Computed values

ωB97X-D3(BJ) gives the gas-phase CuI + N$_{2}$H$_{4}$ → Cu(NH$_{2}$)$_{2}$I oxidative addition transition state (singlet reaction channel) (remark: spin-contaminated) an abs(ν$_{imag}$) of 415 cm^-1, a Hirshfeld fragment charge (first reactant) of 0.00 e and a magnitude of the fragment spin population of reactant 1 of 0.37.